DFT results

Q: What does r²SCAN give for Hf3MnFe8(01-11) (P3m1)?
A: The E_surf is 2.61 J m-2.

Task: estimate the r2SCAN+rVV10 result for the (10-11) surface of Pt2CuSn4 (R-3m).
Answer: E_surf 0.96 J m-2

Q: What does r²SCAN give for CaCo3Si2(121) (Imma)?
A: The E_surf is 1.96 J m-2.

Task: estimate the r2SCAN+rVV10 result for the (01-15) surface of La4Bi3Te (R-3m).
Answer: E_surf 0.80 J m-2

Task: estimate the r²SCAN result for Mn3Fe3Ga2(100) (Pmmm).
Answer: E_surf 1.86 J m-2

Q: What does r²SCAN give for Y3CuGe3(20-1) (C2/m)?
A: The E_surf is 0.94 J m-2.

Q: What does r²SCAN give for Rh5Pt4(211) (I4/mmm)?
A: The E_surf is 2.23 J m-2.

Task: estimate the r²SCAN result for NaTmMo2O8(212) (P4/nnc).
Answer: E_surf 0.54 J m-2

Task: estimate the r2SCAN+rVV10 result for the (20-21) surface of WOs3 (P63/mmc).
Answer: E_surf 3.98 J m-2

Q: What does r²SCAN give for Ba8Sr7RuO2(O2)15(11-1) (P1) (remark: may be polar)?
A: The E_surf is 0.41 J m-2.

Task: estimate the r²SCAN result for MoBe4(101) (I4/mmm).
Answer: E_surf 2.60 J m-2

Task: estimate the r²SCAN result for Rh3BSb(001) (P-1).
Answer: E_surf 1.20 J m-2

Task: estimate the r2SCAN+U result for orthorhombic HoCrO3(001).
Answer: E_surf 1.89 J m-2

Q: What does r²SCAN give for ZrNiBC(112) (P4/nmm) (non-spin-polarized)?
A: The E_surf is 2.23 J m-2.

Q: What does r²SCAN give for Hf2Si(103) (I4/mcm)?
A: The E_surf is 2.50 J m-2.

Task: estimate the r²SCAN result for Ti3PdZn2(102) (P4mm).
Answer: E_surf 1.98 J m-2

Q: What does r²SCAN give for zeta′-Ag2Ga(30-32)?
A: The E_surf is 0.83 J m-2.

Q: What does r²SCAN give for Y2Pt3In5(041) (Cmc2_1)?
A: The E_surf is 1.12 J m-2.

Task: estimate the r²SCAN result for Ag2MgSiTe4(121) (I-4) (remark: may be polar).
Answer: E_surf 0.36 J m-2

Task: estimate the r²SCAN result for AgZnPO4(021) (P2_1/c).
Answer: E_surf 0.55 J m-2

Task: estimate the r²SCAN result for LaZn11(310) (I4_1/amd).
Answer: E_surf 1.17 J m-2

Q: What does r²SCAN give for CaPtZn2(170) (Cmcm)?
A: The E_surf is 0.91 J m-2.

Q: What does r²SCAN give for Y(SeH)2Br(201) (P2_1/m)?
A: The E_surf is 0.08 J m-2.

Task: estimate the r2SCAN+rVV10 result for UFeB4(010) (Pbam).
Answer: E_surf 3.21 J m-2

Task: estimate the RPBE result for Cu3Pd13S7(11-20) (R3m).
Answer: E_surf 0.66 J m-2

Q: What does r2SCAN+rVV10 give for ZnAl4S7(100) (Pmn2_1)?
A: The E_surf is 0.56 J m-2.

Q: What does r²SCAN give for ThNi5Si3(011) (Cmcm) (non-spin-polarized)?
A: The E_surf is 2.07 J m-2.

Task: estimate the r²SCAN result for AlGe(120) (P2_1/c).
Answer: E_surf 0.73 J m-2

Task: estimate the r²SCAN result for the (131) surface of Sc5ZrN6 (C2/m).
Answer: E_surf 1.43 J m-2

Task: estimate the r2SCAN+rVV10 result for the (111) surface of Cu16Cd8Sn7ReTe16S16 (Fmm2).
Answer: E_surf 0.53 J m-2

Q: What does RPBE give for the (01-12) surface of Fe3Co4Ge2 (P-3m1)?
A: The E_surf is 1.67 J m-2.

Q: What does r²SCAN give for Ti3Si2(221) (P4/mbm)?
A: The E_surf is 2.26 J m-2.